Simulation summary

formula  symmetry  case  method  remark  result
WMoSi4 (100)  C2/m  15.6 Å film  DFT-LDA  -  mean density of states in a window of roughly ±0.2 eV centred on EF 0.297 states/eV per atom
InTaS2Se2  P21/c  As substituting for S, 6.25% As  DFT (r2SCAN)  doubtful: the average over energy may be far from the value at the Fermi level itself, and can even change the other way  mean density of states in a window of roughly ±0.4 eV centred on EF 0.242 states/eV per atom